Calculations on the antipolar Pbca phase of ZrO$_{2}$ with 12.5% Ce substitution on the cation sublattice (clamped to the polar phase's (001) plane at -2% biaxial strain, in its own lowest orientation, one quasi-random Zr28Ce4O64 cell) with r²SCAN (remark: not checked against measurements) yield a shortest edge of the pseudocubic cell of 5.021 Å, a middle edge of the pseudocubic cell of 5.217 Å and a longest edge of the pseudocubic cell of 5.318 Å.